Calculated properties

PdSeF (P4₂/mmc, no. 131); r2SCAN+rVV10, from the Fermi surface; ⟨ωp⟩: 4.78 eV
Ba₂YCu₃O₇ (Pmmm, no. 47); PBEsol, from the Fermi surface; ⟨ωp⟩: 3.21 eV [measured: plasma energy = 3.1 eV (300 K, optical reflectance and EELS)]
Na₂NiRuAs₂ (P4/nmm, no. 129); r2SCAN, from the Fermi surface; ⟨ωp⟩: 3.54 eV
Li6GeSi (Imma); r2SCAN, from the Fermi surface; ⟨ωp⟩: 3.34 eV
La2Ni12P5 (P21/m); r2SCAN, from the Fermi surface; ⟨ωp⟩: 1.85 eV
Li5Pt4 (P-3m1); PBEsol, from the Fermi surface; ⟨ωp⟩: 6.39 eV
V₃Sn (Pm3̄n, no. 223); r2SCAN, from the Fermi surface; ⟨ωp⟩: 0.48 eV
Ba₃Pd₂ZnP₃ (P6̄2m, no. 189); r2SCAN, from the Fermi surface; ⟨ωp⟩: 2.96 eV
Y₂TaN₃ (C2/m, no. 12); r2SCAN, from the Fermi surface; ⟨ωp⟩: 4.81 eV
CsW₄S₈ (P1̄, no. 2); r2SCAN+rVV10, from the Fermi surface; ⟨ωp⟩: 1.54 eV
Cs₆TlPb₈ (R3̄, no. 148); r2SCAN+rVV10, from the Fermi surface; ⟨ωp⟩: 2.17 eV
YIrB2 (Pnma); r2SCAN, from the Fermi surface; ⟨ωp⟩: 1.27 eV
Ba₂W₃As₃ (P6̄m2, no. 187); r2SCAN+rVV10, from the Fermi surface; ⟨ωp⟩: 1.86 eV
Sc₄B₃C (R3̄m, no. 166); r2SCAN, from the Fermi surface; ⟨ωp⟩: 3.20 eV
AlB2-type BaGa₂; r2SCAN+rVV10, from the Fermi surface; ⟨ωp⟩: 2.99 eV
RhGa₃ (P4₂/mnm, no. 136); r2SCAN, from the Fermi surface; ⟨ωp⟩: 1.80 eV
Mn₂BiSb (P6̄m2, no. 187); r2SCAN, from the Fermi surface; ⟨ωp⟩: 4.46 eV
ZnGa₆Al (Pm, no. 6); r2SCAN+rVV10, from the Fermi surface; ⟨ωp⟩: 5.01 eV
Ti₄GaAlN₂ (P6̄m2, no. 187); r2SCAN, from the Fermi surface; ⟨ωp⟩: 3.72 eV
Ni₂RuBe₂ (I4/mmm, no. 139); r2SCAN, from the Fermi surface; ⟨ωp⟩: 6.26 eV
InMoS₂ (P6̄m2, no. 187); r2SCAN+rVV10, from the Fermi surface; ⟨ωp⟩: 5.43 eV
Cs₂Au (Cmcm, no. 63); r2SCAN, from the Fermi surface; ⟨ωp⟩: 1.98 eV
KMo4S8 (P-1); r2SCAN+rVV10, from the Fermi surface; ⟨ωp⟩: 1.46 eV
LaBeSiH (P4/nmm, no. 129); r2SCAN, from the Fermi surface; ⟨ωp⟩: 2.56 eV